Computed values

We ran PBE on AlNbMo2 (Fm-3m) and found that its volume is 16 Å³/atom. When LaYO3 (P3m1) (under biaxial strain of +1.5% in the (10-10) plane) is calculated with WC, the volume is 15 Å³/atom. We ran MACE-MPA-0 (machine-learned potential) on LaFe2P2 (I4/mmm) (under 2.5 GPa) and found that its volume is 15 Å³/atom. When NaBaVO4 (P3m1) is calculated with PBE+U, the volume is 16 Å³/atom. We ran PBE on AuSi2Sb2 (C2/c) and found that its volume is 24 Å³/atom. When CdZnSnO4 (Pmc21) is calculated with MACE-MPA-0+D3(BJ) (machine-learned potential) (remark: doubtful: it relaxed to a cell whose proportions differ from the given one's by over 8%), the volume is 12 Å³/atom. We ran LDA on defect chalcopyrite CdAl2Te4 (I-4) and found that its volume is 30 Å³/atom. When NbZrCN (P4/mmm) (under uniaxial strain of -0.5% in the [100] direction) is calculated with PBEsol, the volume is 11 Å³/atom.